Formula  Case  Method  Remark  Shortest Ru-Ti bond length between adsorbate and surface [Å]
(benzene)(1,3-cyclohexadiene)ruthenium adsorbed on TiN(111), with a full layer of O in the places of the next N  coverage 1.08 per nm², intact  vdW-DF2  an idealized termination; a bond of the surface opens  2.85
Ru(EtCp)2 adsorbed on bare Ti(0001)  coverage 0.84 per nm², intact  rev-vdW-DF2  the program warned about an electronic state; partly dissociated, with a bond stretched by over 18%; at best metastable, as a reacted form is lower in r2SCAN+rVV10  2.60